PtCu3Sn4 [P2/m] was studied in DFT (PBE), where its ΔHf equals -0.17 eV/atom.